Calculated properties

reaction of Si(CH<sub>3</sub>)<sub>2</sub>(OSiH<sub>3</sub>)(CH<sub>2</sub>CH<sub>3</sub>) with HF in water to give SiF(CH<sub>3</sub>)<sub>2</sub>(CH<sub>2</sub>CH<sub>3</sub>) and SiH<sub>3</sub>(OH), pure water as a continuum only, non-dissociated solutes at 1 mol/L; r2SCAN-D4/SMD//B3LYP-D4 (remark: checked against only a few measurements; the continuum hydrates HF too weakly); change in Gibbs energy on reaction at 25 °C: -38.0 kJ/mol
the aqueous reaction HF + Hf(OH)3(NH2) → NH3 + HfF(OH)3, undissociated molecules at 1 mol/L in pure water, no explicit solvent; LC-ωPBE-D3(BJ)/SMD//B3LYP-D4 (remark: checked against only a few measurements; the continuum hydrates HF too weakly); change in Gibbs energy on reaction at 25 °C: -128.9 kJ/mol
aqueous reaction H4F2N2Si2 (SMILES F[Si]1(F)N[SiH2]N1) + H2O → SiF2(OH)(NHSiH2NH2), pure water as a continuum only, non-dissociated solutes at 1 mol/L; LC-ωPBE-D3(BJ)/SMD//B3LYP-D4 (remark: checked against only a few measurements); change in Gibbs energy on reaction at 25 °C: -94.6 kJ/mol
transformation of SiF<sub>3</sub>(Ge(SiH<sub>3</sub>)<sub>3</sub>) into SiF<sub>4</sub> and GeH(SiH<sub>3</sub>)<sub>3</sub> by reaction with HF under aqueous conditions, pure water as a continuum only, non-dissociated solutes at 1 mol/L; r2SCAN-D4/SMD//B3LYP-D4 (remark: checked against only a few measurements; the continuum hydrates HF too weakly); change in Gibbs energy on reaction at 25 °C: -109.5 kJ/mol
reaction of Si(NH<sub>2</sub>)(NHSiH<sub>3</sub>)<sub>3</sub> with H<sub>2</sub>O<sub>2</sub> in water to give SiH<sub>3</sub>(NH<sub>2</sub>) and Si(NH<sub>2</sub>)(OOH)(NHSiH<sub>3</sub>)<sub>2</sub>, pure water as a continuum only, non-dissociated solutes at 1 mol/L; ωB97M-V/SMD//B3LYP-D4 (remark: checked against only a few measurements); change in Gibbs energy on reaction at 25 °C: -23.8 kJ/mol; change in electronic energy on reaction: -17.8 kJ/mol
reaction of SiHF(SiH<sub>3</sub>)<sub>2</sub> with HOCl in water to give HCl and SiF(OH)(SiH<sub>3</sub>)<sub>2</sub>, pure water as a continuum only, non-dissociated solutes at 1 mol/L; ωB97M-V/C-PCM//B3LYP-D4 (remark: checked against only a few measurements); change in Gibbs energy on reaction at 25 °C: -348.2 kJ/mol
aqueous-phase conversion of H<sub>3</sub>PO<sub>4</sub> and SiF<sub>3</sub>(OHf(OH)<sub>3</sub>) to SiF<sub>3</sub>(OP(O)(OH)<sub>2</sub>) and Hf(OH)<sub>4</sub>, pure water as a continuum only, non-dissociated solutes at 1 mol/L; r2SCAN-D4/SMD//B3LYP-D4 (remark: checked against only a few measurements); change in Gibbs energy on reaction at 25 °C: 51.1 kJ/mol
the aqueous reaction CH3C(O)OOH + SiF3(SiH2PH2) → CH3COOH + SiF3(OSiH2PH2), undissociated molecules at 1 mol/L in pure water, no explicit solvent; ωB97M-V/SMD//B3LYP-D4 (remark: checked against only a few measurements); change in Gibbs energy on reaction at 25 °C: -539.7 kJ/mol; change in electronic energy on reaction: -548.6 kJ/mol
reaction of S(O)<sub>2</sub>(OH)(OOH) with GeH(SiH<sub>3</sub>)<sub>3</sub> in water to give H<sub>2</sub>SO<sub>4</sub> and GeH(SiH<sub>3</sub>)<sub>2</sub>(OSiH<sub>3</sub>), pure water as a continuum only, non-dissociated solutes at 1 mol/L; ωB97M-V/C-PCM//B3LYP-D4 (remark: checked against only a few measurements); change in Gibbs energy on reaction at 25 °C: -430.7 kJ/mol
reaction of S(O)<sub>2</sub>(OH)(OOH) with SiH<sub>2</sub>(OH)(PH<sub>2</sub>) in water to give H<sub>2</sub>SO<sub>4</sub> and SiH<sub>2</sub>(OH)(OPH<sub>2</sub>), pure water as a continuum only, non-dissociated solutes at 1 mol/L; r2SCAN-D4/SMD//B3LYP-D4 (remark: checked against only a few measurements); change in Gibbs energy on reaction at 25 °C: -398.2 kJ/mol
reaction of NH<sub>2</sub>OH with GeH<sub>4</sub> in water to give GeH<sub>3</sub>(ONH<sub>2</sub>) and H<sub>2</sub>, pure water as a continuum only, non-dissociated solutes at 1 mol/L; DLPNO-CCSD(T)/CBS//B3LYP-D4 plus ωB97M-V/SMD solvation (remark: checked against only a few measurements); change in Gibbs energy on reaction at 25 °C: 10.2 kJ/mol
aqueous reaction H2O + H16Ge10O2 (SMILES [OH][Ge]1([OH])[GeH]2[GeH2][GeH]3[GeH2][GeH]([GeH2]2)[GeH2][GeH]1[GeH2]3) → H18Ge10O3 (SMILES [OH][Ge]([OH])([OH])[GeH]1[GeH2][GeH]2[GeH2][GeH2][GeH2][GeH]([GeH2]2)[GeH2]1), pure water as a continuum only, non-dissociated solutes at 1 mol/L; PBE0-D3(BJ)/SMD//B3LYP-D4 (remark: checked against only a few measurements); change in Gibbs energy on reaction at 25 °C: 28.2 kJ/mol
formation of P(O)(OH)2(OAlCl2(H2O)) and NH3 from H3PO4 and AlCl2(NH2)(H2O) in water, undissociated molecules at 1 mol/L in pure water, no explicit solvent; LC-ωPBE-D3(BJ)/SMD//B3LYP-D4 (remark: checked against only a few measurements); change in Gibbs energy on reaction at 25 °C: 4.9 kJ/mol
the aqueous reaction HF + Se(GeH3)(GeH2OH) → SeH(GeH3) + GeH2F(OH), undissociated molecules at 1 mol/L in pure water, no explicit solvent; PBE0-D3(BJ)/SMD//B3LYP-D4 (remark: checked against only a few measurements; the continuum hydrates HF too weakly); change in Gibbs energy on reaction at 25 °C: -4.0 kJ/mol
aqueous reaction HF + H16GeO2Si9 (SMILES [OH][Ge]1([OH])[SiH]2[SiH2][SiH]3[SiH2][SiH]([SiH2]2)[SiH2][SiH]1[SiH2]3) → H17FGeO2Si9 (SMILES [OH][Ge]([OH])([F])[SiH]1[SiH2][SiH]2[SiH2][SiH2][SiH2][SiH]([SiH2]2)[SiH2]1), pure water as a continuum only, non-dissociated solutes at 1 mol/L; ωB97M-V/SMD//B3LYP-D4 (remark: checked against only a few measurements; the continuum hydrates HF too weakly); change in Gibbs energy on reaction at 25 °C: -33.2 kJ/mol; change in electronic energy on reaction: -62.1 kJ/mol
the aqueous reaction H14F2Si10 (SMILES F[Si]1(F)[SiH]2[SiH2][SiH]3[SiH2][SiH]([SiH2]2)[SiH2][SiH]1[SiH2]3) + HOCl → HCl + H14F2OSi10 (SMILES F[Si]1(F)O[SiH]2[SiH2][SiH]3[SiH2][SiH]([SiH2]2)[SiH2][SiH]1[SiH2]3), undissociated molecules at 1 mol/L in pure water, no explicit solvent; ωB97M-V/C-PCM//B3LYP-D4 (remark: checked against only a few measurements); change in Gibbs energy on reaction at 25 °C: -439.2 kJ/mol
reaction of S(O)<sub>2</sub>(OH)(OOH) with Si(OH)(GeH<sub>3</sub>)<sub>3</sub> in water to give H<sub>2</sub>SO<sub>4</sub> and Si(OH)(GeH<sub>3</sub>)<sub>2</sub>(OGeH<sub>3</sub>), pure water as a continuum only, non-dissociated solutes at 1 mol/L; ωB97M-V/SMD//B3LYP-D4 (remark: checked against only a few measurements); change in Gibbs energy on reaction at 25 °C: -468.3 kJ/mol; change in electronic energy on reaction: -472.2 kJ/mol
reaction SiF<sub>3</sub>(Ge(SiH<sub>3</sub>)<sub>3</sub>) + H<sub>2</sub>O<sub>2</sub> ⟶ SiF<sub>3</sub>(OGe(SiH<sub>3</sub>)<sub>3</sub>) + H<sub>2</sub>O (aqueous), pure water as a continuum only, non-dissociated solutes at 1 mol/L; LC-ωPBE-D3(BJ)/SMD//B3LYP-D4 (remark: checked against only a few measurements); change in Gibbs energy on reaction at 25 °C: -434.2 kJ/mol
reaction of NH<sub>2</sub>OH with SiH(OH)<sub>2</sub>(SiH<sub>3</sub>) in water to give SiH(OH)<sub>2</sub>(ONH<sub>2</sub>) and SiH<sub>4</sub>, pure water as a continuum only, non-dissociated solutes at 1 mol/L; PBE0-D3(BJ)/SMD//B3LYP-D4 (remark: checked against only a few measurements); change in Gibbs energy on reaction at 25 °C: -97.7 kJ/mol
reaction of HF with Cd(OH)(TeH)(H<sub>2</sub>O)<sub>2</sub> in water to give CdF(OH)(H<sub>2</sub>O)<sub>2</sub> and TeH<sub>2</sub>, pure water as a continuum only, non-dissociated solutes at 1 mol/L; LC-ωPBE-D3(BJ)/SMD//B3LYP-D4 (remark: checked against only a few measurements; the continuum hydrates HF too weakly); change in Gibbs energy on reaction at 25 °C: 51.8 kJ/mol